| Formula | Space group | System | Functional | Remark | Result |
|---|---|---|---|---|---|
| Al3Ga3N4Sb2 | Amm2 | - | r2SCAN meta-GGA | doubtful | density of states within about 0.4 eV of the Fermi level 0.246 states/eV per atom |
| GeSe2 | I-42d | - | GGA-PBE | without LO-TO splitting | top optical phonon 284 cm⁻¹ |
| Ti3V3GeSi2 | P-62m | - | MACE-MPA-0 (machine-learned potential) | - | shear modulus (Hill average) 79.31 GPa; Young's modulus (Hill average) 201.1 GPa; elastic constant C11 237.5 GPa; elastic constant C12 102.0 GPa; elastic constant C13 102.4 GPa; elastic constant C33 212.3 GPa |
| Co2PdNi3 | P3m1 | ε_biax = -4.5% in the (0001) plane | GGA-PBEsol | - | density of states within about 0.2 eV of the Fermi level 1.102 states/eV per atom; spin polarisation near the Fermi level -69.87 %; largest spin moment on one atom 1.696 μB; mean in-plane stress, positive in tension -28.01 GPa |